At the DFT (r2SCAN) level, Sn6Ni6Ca (Immm, orthorhombic) shows a principal component of the electric field gradient at the calcium site of -1.11 ×10²¹ V/m², an EFG asymmetry parameter η at the Ca site of 0.21, an abs(C_Q) for Ca of 1.09 MHz and a highest-frequency Ca NQR line of 0.233 MHz.

According to r2SCAN+rVV10 shifted to the HSE06 gap, K2SiSeS2 (C2/m, monoclinic) has a refractive index for 589 nm light polarised parallel to the b-axis of 1.92, a principal refractive index at 589 nm (axis nearly normal to the ab plane) of 2.02 and an index of refraction at 589 nm along a principal axis tilted 8° from a of 2.07.

According to DFT (r2SCAN), TiZr (Pmma, orthorhombic) has a reflectance at a wavelength of 450 nm of 59 %, a reflectance at a wavelength of 550 nm of 63 %, a reflectance at a wavelength of 633 nm of 60 % and a reflectance at a wavelength of 650 nm of 61 %.

At the r2SCAN+rVV10 level, C20H18N8NiS4 (P-1, triclinic) shows a H 1s orbital occupancy per atom of 0.6, a centroid of the occupied H 1s PDOS (E_VBM = 0) of -7.18 eV, a S 3p orbital occupancy per atom of 4.3 and a centroid of the occupied S 3p PDOS (E_VBM = 0) of -3.51 eV.

According to r2SCAN+rVV10, TbCsS2 (P63/mmc, hexagonal) has a shear elastic modulus of 28.3 GPa, a Young's modulus (Y) of 70.8 GPa, a Poisson's ratio ν of 0.25, a crystallographic density D_x of 5.14 g/cc, a bulk modulus under hydrostatic loading of 47.6 GPa and an A^U of 0.02.

According to DFT (r2SCAN), Mg6In5Ge (P2/m) has a mean Bader basin volume V_Bader of Mg of 7.8 Å³, a mean Bader basin volume V_Bader of In of 36.6 Å³ and a mean Bader basin volume V_Bader of Ge of 34.9 Å³.

At the DFT (r2SCAN) level, Sr2Ir3PtSn4 (P-4m2) shows a Sn 5p orbital occupancy per atom of 2.8 and a Sn 5p-band center vs. E_F (occupied states) of -3.50 eV.

As measured, NaB(OH)4 (triclinic, P-1) has a density of 1.91 g/cm³ (specific gravity). At the r2SCAN+rVV10 level, NaB(OH)4 (P21/c) shows a shear elastic modulus of 11.6 GPa, a Young's modulus (Y) of 31.1 GPa, a Poisson's ratio ν of 0.34, a crystallographic density D_x of 2.02 g/cc, a bulk modulus under hydrostatic loading of 32.0 GPa and an A^U of 3.4.

At the r2SCAN with spin–orbit coupling level, SrAsF7 (P-1, triclinic) shows a valence-band spin-splitting energy of 0.00 meV, a linear spin-splitting coefficient for holes of 0.00 eV Å, an energy separation of the spin-split conduction bands of 0.00 meV and a k-linear conduction-band spin-splitting coefficient of 0.00 eV Å.

According to DFT (r2SCAN), Co2Fe5 (I4/mmm, tetragonal) has a net magnetic moment μ of 2.45 μ_B/atom.

At the hybrid DFT (HSE06) level, C24H16Cl2CuN2O4 (P-1) shows a calculated energy band gap of 3.03 eV.

At the DFT (r2SCAN) level, SnBaGeO5 (C2/c, monoclinic) shows a mean Bader basin volume V_Bader of Ba of 22.9 Å³, a mean Bader basin volume V_Bader of Sn of 10.1 Å³, a mean Bader basin volume V_Bader of Ge of 8.1 Å³ and a mean Bader basin volume V_Bader of O of 14.9 Å³.

At the r2SCAN+U level, Ca2TiNbO6 (P21/m) shows a DOS effective mass m_d* of the conduction band of 2.2 mₑ, a N_c at 300 K of 8.1e+19 cm⁻³, an E(next same-spin CB) − E(lowest CB) of 0.08 eV, a valence-band hole effective mass of 4.6 mₑ, a m_h* (DOS) of 8.0 mₑ and a N_v at 300 K of 5.7e+20 cm⁻³.

According to DFT (r2SCAN), Au14PdAs (Amm2, orthorhombic) has an average volume per atom of 17.4 Å3/atom.

According to r2SCAN+rVV10, C18H14N2O2S2 (P21/c) has a NN C–H separation of 1.08 Å, a NN C–N separation of 1.32 Å, a NN C–O separation of 1.35 Å, a nearest-neighbour spacing d(C–C) of 1.38 Å and a NN C–S separation of 1.72 Å.

At the r2SCAN+rVV10 level, KRbCsSb (P-3m1, trigonal) shows an abs(C_Q) for Rb of 7.40 MHz, a highest-frequency Rb NQR line of 3.70 MHz, a principal component of the electric field gradient at the potassium site of 3.90 ×10²¹ V/m², an EFG asymmetry parameter η at the K site of 0.00, an abs(C_Q) for K of 5.69 MHz and a highest-frequency K NQR line of 2.84 MHz.

According to DFT (r2SCAN), Ca5Al9 (R-3m) has a ⟨q_Bader⟩(Ca) of 1.28 e and a ⟨q_Bader⟩(Al) of -0.71 e.

According to DFT (r2SCAN), SrYbAl3O7 (Cmm2) has a spin splitting between the valence band edges of 0.13 eV and a conduction band edge splitting ΔE_c between spin channels of 3.77 eV.

Measurements on BaHgS2 (Pmc21) find a density of 5.92 g/cm³ (measured density). At the r2SCAN+rVV10 level, BaHgS2 (Pmc21) shows a shear elastic modulus of 19.6 GPa, a Young's modulus (Y) of 50.9 GPa, a Poisson's ratio ν of 0.30, a crystallographic density D_x of 6.01 g/cc, a bulk modulus under hydrostatic loading of 42.4 GPa and an A^U of 0.20.

According to DFT (r2SCAN), CaYPt4In2 (P-6m2) has an interband part of Im ε(ω) at a photon energy of 3 eV of 9.0 and an interband part of Im ε(ω) at a photon energy of 5 eV of 6.0.

At the DFT (r2SCAN) level, Ag4Pd2La3 (C2/m, monoclinic) shows a principal component of the electric field gradient at the palladium site of -10.5 ×10²¹ V/m², an EFG asymmetry parameter η at the Pd site of 0.93, an abs(C_Q) for Pd of 168 MHz and a highest-frequency Pd NQR line of 44.9 MHz.

According to DFT (r2SCAN), SnGa2Zn3 (C2/m, monoclinic) has a lightness (L*) of 92, an a* (CIELAB colour) of 1, a b* coordinate in CIELAB colour space of 0.00 and a C* of 1.

At the DFT (r2SCAN) level, Ti5Sb3S (P63/mcm) shows a principal component of the electric field gradient at the antimony site of 17.9 ×10²¹ V/m², an EFG asymmetry parameter η at the Sb site of 0.35, an abs(C_Q) for Sb of 234 MHz, a highest-frequency Sb NQR line of 68.7 MHz, a principal component of the electric field gradient at the sulfur site of -1.90 ×10²¹ V/m² and an EFG asymmetry parameter η at the S site of 0.00.

At the DFT (r2SCAN) level, CuNi3Sc2 (P63/mmc, hexagonal) shows a Fermi-level density of states of 0.51 per eV per atom.

According to DFT (r2SCAN), TlBa7(BO3)6 (R-3) has a NN B–O separation of 1.37 Å, a NN Tl–O separation of 2.28 Å and a NN Ba–O separation of 2.67 Å.

According to DFT (r2SCAN), Al2Ni2Y (P4/nmm, tetragonal) has a ΔH_f of -0.58 eV/atom.

According to DFT (r2SCAN), Zr5Si (Cmmm, orthorhombic) has a Zr 4d partial density of states at the Fermi level per eV per Zr atom of 1.41 and a Si 3p partial density of states at the Fermi level per eV per Si atom of 0.24.

At the DFT (r2SCAN) level, SnCu3SeS3 (Cm, monoclinic) shows a spectral width of the indefinite-permittivity range of 0.00 eV and a mean imaginary part of the interband dielectric function from 800 to 2500 nm of 4.8.

At the DFT (r2SCAN) level, AlPtZr (P-62c, hexagonal) shows a Zr 4d orbital occupancy per atom of 3.0, a Zr 4d-band center vs. E_F (occupied states) of -2.63 eV, a Pt 5d orbital occupancy per atom of 8.9, a Pt 5d-band center vs. E_F (occupied states) of -4.24 eV, an Al 3p orbital occupancy per atom of 2.4 and an Al 3p-band center vs. E_F (occupied states) of -3.17 eV.

At the r2SCAN+rVV10 level, AgYbFr2Cl6 (Fm-3m, cubic) shows an Ag 4d orbital occupancy per atom of 9.8, a centroid of the occupied Ag 4d PDOS (E_VBM = 0) of -1.76 eV, an Yb 5d orbital occupancy per atom of 1.9, an Yb 4f orbital occupancy per atom of 13.2, a centroid of the occupied Yb 4f PDOS (E_VBM = 0) of -1.66 eV and a Cl 3p orbital occupancy per atom of 5.6.

According to DFT (r2SCAN), RhO2H (Pmn21, orthorhombic) has a NN O–H separation of 1.07 Å and a NN Rh–O separation of 2.03 Å.

At the r2SCAN+rVV10 level, PuRbGeSe4 (P-1, triclinic) shows a Pu atomic magnetic moment μ(Pu) of 4.86 μB.